Simulation summary

Hf5Si3 in I4/mcm by r2SCAN => intraband plasma frequency 2.47 eV, v_F,rms 2.06 ×10⁵ m/s, ρλ 18.1 ×10⁻¹⁶ Ω m², ω_p,min 2.10 eV, plasma frequency along the direction where it is highest 2.63 eV, electrical resistivity times electron mean free path (ρ·λ) for transport along the best axis 16.8 ×10⁻¹⁶ Ω m²
BaPdSn2 in R-3m by r2SCAN => intraband plasma frequency 3.99 eV, v_F,rms 7.04 ×10⁵ m/s, ρλ 22.7 ×10⁻¹⁶ Ω m², ω_p,min 2.80 eV, plasma frequency along the direction where it is highest 4.46 eV, electrical resistivity times electron mean free path (ρ·λ) for transport along the best axis 18.5 ×10⁻¹⁶ Ω m²
Tb2ReB6 in Pbam by r2SCAN => intraband plasma frequency 2.30 eV, v_F,rms 3.50 ×10⁵ m/s, ρλ 35.5 ×10⁻¹⁶ Ω m², ω_p,min 1.27 eV, plasma frequency along the direction where it is highest 3.25 eV, electrical resistivity times electron mean free path (ρ·λ) for transport along the best axis 18.4 ×10⁻¹⁶ Ω m²
LaHgGe in C2/m by r2SCAN => intraband plasma frequency 3.06 eV, v_F,rms 4.51 ×10⁵ m/s, ρλ 24.8 ×10⁻¹⁶ Ω m², ω_p,min 2.44 eV, plasma frequency along the direction where it is highest 3.61 eV, electrical resistivity times electron mean free path (ρ·λ) for transport along the best axis 18.1 ×10⁻¹⁶ Ω m²
TaPt3Cu in C2/c by r2SCAN => intraband plasma frequency 3.54 eV, v_F,rms 3.98 ×10⁵ m/s, ρλ 16.9 ×10⁻¹⁶ Ω m², ω_p,min 2.76 eV, plasma frequency along the direction where it is highest 3.94 eV, electrical resistivity times electron mean free path (ρ·λ) for transport along the best axis 13.8 ×10⁻¹⁶ Ω m²
YCo4Si6 in I-42m by r2SCAN => intraband plasma frequency 2.65 eV, v_F,rms 2.93 ×10⁵ m/s, ρλ 22.9 ×10⁻¹⁶ Ω m², ω_p,min 1.54 eV, plasma frequency along the direction where it is highest 3.06 eV, electrical resistivity times electron mean free path (ρ·λ) for transport along the best axis 17.8 ×10⁻¹⁶ Ω m²
ZrFe2SiP in I4mm by r2SCAN => intraband plasma frequency 2.97 eV, v_F,rms 3.02 ×10⁵ m/s, ρλ 19.2 ×10⁻¹⁶ Ω m², ω_p,min 2.54 eV, plasma frequency along the direction where it is highest 3.16 eV, electrical resistivity times electron mean free path (ρ·λ) for transport along the best axis 16.5 ×10⁻¹⁶ Ω m²
La3Ag3Al in C2/m by r2SCAN => intraband plasma frequency 2.32 eV, v_F,rms 2.43 ×10⁵ m/s, ρλ 24.5 ×10⁻¹⁶ Ω m², ω_p,min 1.90 eV, plasma frequency along the direction where it is highest 2.88 eV, electrical resistivity times electron mean free path (ρ·λ) for transport along the best axis 16.6 ×10⁻¹⁶ Ω m²
LaPdZnAl2 in Imm2 by r2SCAN => intraband plasma frequency 4.72 eV, v_F,rms 5.57 ×10⁵ m/s, ρλ 12.9 ×10⁻¹⁶ Ω m², ω_p,min 4.20 eV, plasma frequency along the direction where it is highest 5.00 eV, electrical resistivity times electron mean free path (ρ·λ) for transport along the best axis 11.3 ×10⁻¹⁶ Ω m²
Ag5Au4Sn in P-1 by r2SCAN => intraband plasma frequency 6.35 eV, v_F,rms 9.98 ×10⁵ m/s, ρλ 12.9 ×10⁻¹⁶ Ω m², ω_p,min 5.79 eV, plasma frequency along the direction where it is highest 6.77 eV, electrical resistivity times electron mean free path (ρ·λ) for transport along the best axis 11.4 ×10⁻¹⁶ Ω m²
CrIrPt2 in P4mm by r2SCAN => intraband plasma frequency 5.11 eV, v_F,rms 4.25 ×10⁵ m/s, ρλ 8.91 ×10⁻¹⁶ Ω m², ω_p,min 2.51 eV, plasma frequency along the direction where it is highest 6.01 eV, electrical resistivity times electron mean free path (ρ·λ) for transport along the best axis 6.62 ×10⁻¹⁶ Ω m²
MgHfB4 in Immm by r2SCAN => intraband plasma frequency 4.65 eV, v_F,rms 6.45 ×10⁵ m/s, ρλ 15.5 ×10⁻¹⁶ Ω m², ω_p,min 4.39 eV, plasma frequency along the direction where it is highest 4.79 eV, electrical resistivity times electron mean free path (ρ·λ) for transport along the best axis 14.8 ×10⁻¹⁶ Ω m²
Ca2IrPd3Ge4 in P-4m2 by r2SCAN => intraband plasma frequency 4.65 eV, v_F,rms 6.48 ×10⁵ m/s, ρλ 15.3 ×10⁻¹⁶ Ω m², ω_p,min 1.90 eV, plasma frequency along the direction where it is highest 5.53 eV, electrical resistivity times electron mean free path (ρ·λ) for transport along the best axis 10.8 ×10⁻¹⁶ Ω m²
CaMgSn in Pnma by r2SCAN => intraband plasma frequency 0.44 eV, v_F,rms 2.47 ×10⁵ m/s, ρλ 681 ×10⁻¹⁶ Ω m², ω_p,min 0.35 eV, plasma frequency along the direction where it is highest 0.50 eV, electrical resistivity times electron mean free path (ρ·λ) for transport along the best axis 579 ×10⁻¹⁶ Ω m²
Mg4Bi3 in I-43d by r²SCAN+rVV10 => intraband plasma frequency 3.23 eV, v_F,rms 4.08 ×10⁵ m/s, ρλ 20.1 ×10⁻¹⁶ Ω m²
LaRhGa in Pnma by r2SCAN => intraband plasma frequency 2.70 eV, v_F,rms 3.40 ×10⁵ m/s, ρλ 24.2 ×10⁻¹⁶ Ω m², ω_p,min 2.49 eV, plasma frequency along the direction where it is highest 3.03 eV, electrical resistivity times electron mean free path (ρ·λ) for transport along the best axis 20.0 ×10⁻¹⁶ Ω m²
Sc2Zn16Sn in R3m by r2SCAN => intraband plasma frequency 4.20 eV, v_F,rms 6.71 ×10⁵ m/s, ρλ 20.1 ×10⁻¹⁶ Ω m², ω_p,min 3.86 eV, plasma frequency along the direction where it is highest 4.81 eV, electrical resistivity times electron mean free path (ρ·λ) for transport along the best axis 16.8 ×10⁻¹⁶ Ω m²
Mg2Rh2Si in P4/mbm by r2SCAN => intraband plasma frequency 4.87 eV, v_F,rms 5.83 ×10⁵ m/s, ρλ 13.3 ×10⁻¹⁶ Ω m², ω_p,min 3.75 eV, plasma frequency along the direction where it is highest 6.56 eV, electrical resistivity times electron mean free path (ρ·λ) for transport along the best axis 7.72 ×10⁻¹⁶ Ω m²
PdIn4 in I4/mmm by r2SCAN => intraband plasma frequency 7.16 eV, v_F,rms 10.5 ×10⁵ m/s, ρλ 10.5 ×10⁻¹⁶ Ω m², ω_p,min 7.09 eV, plasma frequency along the direction where it is highest 7.20 eV, electrical resistivity times electron mean free path (ρ·λ) for transport along the best axis 10.5 ×10⁻¹⁶ Ω m²
V15Ru in Pm-3m by r2SCAN => intraband plasma frequency 6.30 eV, v_F,rms 3.77 ×10⁵ m/s, ρλ 5.07 ×10⁻¹⁶ Ω m², spin polarization P of the electric current -4 %
PdPtAu14 in Amm2 by r2SCAN => intraband plasma frequency 6.92 eV, v_F,rms 10.4 ×10⁵ m/s, ρλ 11.1 ×10⁻¹⁶ Ω m², ω_p,min 6.24 eV, plasma frequency along the direction where it is highest 7.50 eV, electrical resistivity times electron mean free path (ρ·λ) for transport along the best axis 9.72 ×10⁻¹⁶ Ω m²
SmRu2Ge2 in I4/mmm by r2SCAN => intraband plasma frequency 4.47 eV, v_F,rms 5.77 ×10⁵ m/s, ρλ 15.0 ×10⁻¹⁶ Ω m², ω_p,min 3.74 eV, plasma frequency along the direction where it is highest 5.66 eV, electrical resistivity times electron mean free path (ρ·λ) for transport along the best axis 10.0 ×10⁻¹⁶ Ω m²
ordered Ba0.75Sr0.25Au in Im-3m by r2SCAN => intraband plasma frequency 5.13 eV, v_F,rms 6.39 ×10⁵ m/s, ρλ 12.4 ×10⁻¹⁶ Ω m²
Ba4PtCu3 in Pmm2 by r2SCAN => intraband plasma frequency 3.09 eV, v_F,rms 3.93 ×10⁵ m/s, ρλ 22.5 ×10⁻¹⁶ Ω m², ω_p,min 2.08 eV, plasma frequency along the direction where it is highest 3.80 eV, electrical resistivity times electron mean free path (ρ·λ) for transport along the best axis 16.9 ×10⁻¹⁶ Ω m²
Ca2Pd2Ga3 in C2/m by r2SCAN => intraband plasma frequency 4.14 eV, v_F,rms 5.99 ×10⁵ m/s, ρλ 19.3 ×10⁻¹⁶ Ω m², ω_p,min 3.31 eV, plasma frequency along the direction where it is highest 4.92 eV, electrical resistivity times electron mean free path (ρ·λ) for transport along the best axis 15.5 ×10⁻¹⁶ Ω m²
TiP4 in C2/c by r2SCAN => intraband plasma frequency 2.02 eV, v_F,rms 2.84 ×10⁵ m/s, ρλ 37.2 ×10⁻¹⁶ Ω m², ω_p,min 1.19 eV, plasma frequency along the direction where it is highest 2.78 eV, electrical resistivity times electron mean free path (ρ·λ) for transport along the best axis 22.0 ×10⁻¹⁶ Ω m²
Sc2AlSi2 in P4/mbm by r2SCAN => intraband plasma frequency 3.31 eV, v_F,rms 4.81 ×10⁵ m/s, ρλ 22.4 ×10⁻¹⁶ Ω m², ω_p,min 3.28 eV, plasma frequency along the direction where it is highest 3.39 eV, electrical resistivity times electron mean free path (ρ·λ) for transport along the best axis 20.7 ×10⁻¹⁶ Ω m²
ordered Sr0.5Ca0.5Ag5 in Pmmm by r2SCAN => intraband plasma frequency 6.24 eV, v_F,rms 9.64 ×10⁵ m/s, ρλ 12.7 ×10⁻¹⁶ Ω m², ω_p,min 5.35 eV, plasma frequency along the direction where it is highest 7.70 eV, electrical resistivity times electron mean free path (ρ·λ) for transport along the best axis 9.01 ×10⁻¹⁶ Ω m²
Ti2NbAu in P4/mmm by r2SCAN => intraband plasma frequency 4.54 eV, v_F,rms 3.45 ×10⁵ m/s, ρλ 9.32 ×10⁻¹⁶ Ω m², ω_p,min 3.90 eV, plasma frequency along the direction where it is highest 5.59 eV, electrical resistivity times electron mean free path (ρ·λ) for transport along the best axis 6.81 ×10⁻¹⁶ Ω m²
Mg4Rh7Ge6 in Im-3m by r2SCAN => intraband plasma frequency 3.39 eV, v_F,rms 4.08 ×10⁵ m/s, ρλ 18.2 ×10⁻¹⁶ Ω m²
Ti2NbRu in P4/mmm by r2SCAN => intraband plasma frequency 5.00 eV, v_F,rms 4.32 ×10⁵ m/s, ρλ 9.08 ×10⁻¹⁶ Ω m², ω_p,min 3.44 eV, plasma frequency along the direction where it is highest 5.62 eV, electrical resistivity times electron mean free path (ρ·λ) for transport along the best axis 7.04 ×10⁻¹⁶ Ω m²
ScHf2P in Cmcm by r2SCAN => intraband plasma frequency 2.84 eV, v_F,rms 3.47 ×10⁵ m/s, ρλ 23.2 ×10⁻¹⁶ Ω m², ω_p,min 1.63 eV, plasma frequency along the direction where it is highest 3.90 eV, electrical resistivity times electron mean free path (ρ·λ) for transport along the best axis 12.7 ×10⁻¹⁶ Ω m²